Task: estimate the TM result for Y3Pt2AgIn3 (space group P-62m).
Answer: density of states within about 0.2 eV of the Fermi energy 0.532 states/eV per atom

Q: What does DFT (LDA) give for the (110) surface of VW2GeSi5 (space group I4mm) (6.8 Å film)?
A: The density of states within about 0.2 eV of the Fermi energy is 0.730 states/eV per atom.

Task: estimate the BLYP result for the (110) surface of CaLa4Ag5 (space group P4/mmm) (7.8 Å film).
Answer: density of states within about 0.2 eV of the Fermi energy 1.141 states/eV per atom

Task: estimate the vdW-DF3-opt2 result for IrRhZnAl (space group F-43m).
Answer: density of states within about 0.2 eV of the Fermi energy 0.257 states/eV per atom and avg. Fermi velocity vF 8.835 10⁵ m/s

Q: What does DFT (r2SCAN) give for the (001) surface of Rb2TcBr2I4 (space group C2/m) (18.9 Å film)?
A: The density of states within about 0.2 eV of the Fermi energy is 1.372 states/eV per atom.

Task: estimate the hybrid DFT (HSE06) result for the (110) Pd5Ge surface (space group C2/m) (8.9 Å film).
Answer: density of states within about 0.2 eV of the Fermi energy 0.351 states/eV per atom

Q: What does rev-vdW-DF2 give for the (11-20) Ba2PtGa surface (space group R3m) (9.0 Å film)?
A: The density of states within about 0.2 eV of the Fermi energy is 0.769 states/eV per atom.

Q: What does DFT-PBEsol give for the (100) Fe2Pt2Ni3 surface (space group C2/m) (8.1 Å film)?
A: The density of states within about 0.2 eV of the Fermi energy is 1.046 states/eV per atom, the spin polarisation of the electronic states near the Fermi level is -58.94 % and the maximum local spin moment is 3.019 μB.

Q: What does HSEsol give for the (110) Ti3MoGa2 surface (space group P4/mmm) (9.0 Å film)?
A: The density of states within about 0.2 eV of the Fermi energy is 0.601 states/eV per atom.

Task: estimate the r2SCAN+D3(BJ)-ATM result for the (100) Sr2Pt2Pd2P3 surface (space group I-4m2) (8.3 Å film).
Answer: density of states within about 0.2 eV of the Fermi energy 0.422 states/eV per atom

Q: What does hybrid DFT (HSE06) give for the (110) surface of CaYRh2 (space group P4/mmm) (4.8 Å film)?
A: The density of states within about 0.2 eV of the Fermi energy is 0.359 states/eV per atom.

Task: estimate the r2SCAN+SOC result for YbGa2Al2 (space group I4/mmm).
Answer: density of states within about 0.2 eV of the Fermi energy 0.858 states/eV per atom

Task: estimate the hybrid DFT (HSE06) result for the (110) Sr4RhAg2 surface (space group C2/m) (4.4 Å film).
Answer: density of states within about 0.2 eV of the Fermi energy 0.412 states/eV per atom

Q: What does hybrid DFT (HSE06) give for the (100) Ca2ScCu9 surface (space group C2/m) (12.2 Å film)?
A: The density of states within about 0.2 eV of the Fermi energy is 0.370 states/eV per atom.

Task: estimate the vdW-DF2 result for the (11-20) YZrCu2Ga2 surface (space group P-6m2) (6.4 Å film).
Answer: density of states within about 0.2 eV of the Fermi energy 0.998 states/eV per atom

Q: What does DFT-PBEsol give for the (11-20) Ta4AuC2As surface (space group P-6m2) (4.8 Å film)?
A: The density of states within about 0.2 eV of the Fermi energy is 0.590 states/eV per atom.

Q: What does MGGAC give for the (100) CaGa2Al2 surface (space group P4/nmm) (6.4 Å film)?
A: The density of states within about 0.2 eV of the Fermi energy is 0.354 states/eV per atom.

Q: What does r2SCAN+D3(BJ) give for an ultrathin sheet of HfSbTe4 (space group C2/m) (1 layer)?
A: The density of states within about 0.2 eV of the Fermi energy is 0.373 states/eV per atom.

Q: What does hybrid DFT (HSE06) give for the (110) Pt3Cu surface (space group P4/mmm) (7.7 Å film)?
A: The density of states within about 0.2 eV of the Fermi energy is 0.608 states/eV per atom.

Task: estimate the hybrid DFT (HSE06) result for the (010) MoPd2Ge3 surface (space group Pmc2_1) (9.3 Å film).
Answer: density of states within about 0.2 eV of the Fermi energy 0.435 states/eV per atom

Task: estimate the DFT (LDA) result for Ta5Mo (space group Cmmm).
Answer: density of states within about 0.2 eV of the Fermi energy 1.126 states/eV per atom

Q: What does vdW-DF3-opt1 give for the (100) Zr8Cu surface (space group I4/mmm) (18.9 Å film)?
A: The density of states within about 0.2 eV of the Fermi energy is 1.331 states/eV per atom.

Q: What does hybrid DFT (HSE06) give for the (11-20) CaYSeS surface (space group R3m) (9.9 Å film)?
A: The density of states within about 0.2 eV of the Fermi energy is 0.449 states/eV per atom.

Q: What does hybrid DFT (HSE06) give for the (11-20) Hf3TiP4 surface (space group P3m1) (3.6 Å film)?
A: The density of states within about 0.2 eV of the Fermi energy is 0.327 states/eV per atom.

Task: estimate the DFT-PBEsol result for the (110) Ti5Se4 surface (space group I4/m) (13.6 Å film).
Answer: density of states within about 0.2 eV of the Fermi energy 0.655 states/eV per atom

Task: estimate the HISS result for the (110) Y5CuGa4 surface (space group P4/mmm) (9.8 Å film).
Answer: density of states within about 0.2 eV of the Fermi energy 0.458 states/eV per atom

Task: estimate the DFT (r2SCAN) result for the (101) Ti5TaIn4 surface (space group P4/mmm) (11.7 Å film).
Answer: density of states within about 0.2 eV of the Fermi energy 1.024 states/eV per atom

Q: What does DFT-PBEsol give for the (001) BaIrIn2 surface (space group Cmcm) (8.1 Å film)?
A: The density of states within about 0.2 eV of the Fermi energy is 0.610 states/eV per atom.

Q: What does MS-B86bl give for the (110) TiMnRuAl surface (space group F-43m) (6.3 Å film) (remark: doubtful)?
A: The density of states within about 0.2 eV of the Fermi energy is 0.760 states/eV per atom, the spin polarisation of the electronic states near the Fermi level is -8.86 % and the maximum local spin moment is 3.628 μB.

Q: What does rMS-RPBEl give for the (11-20) InSnSb surface (space group P3m1) (6.4 Å film)?
A: The density of states within about 0.2 eV of the Fermi energy is 0.298 states/eV per atom.

Task: estimate the hybrid DFT (HSE06) result for the (010) Y2PdCuAl4 surface (space group Amm2) (8.5 Å film).
Answer: density of states within about 0.2 eV of the Fermi energy 0.458 states/eV per atom

Q: What does DFT (LDA) give for MnRuNiAl (space group F-43m)?
A: The density of states within about 0.2 eV of the Fermi energy is 0.746 states/eV per atom, the avg. Fermi velocity vF is 1.618 10⁵ m/s, the spin polarisation of the electronic states near the Fermi level is 62.21 % and the maximum local spin moment is 2.986 μB.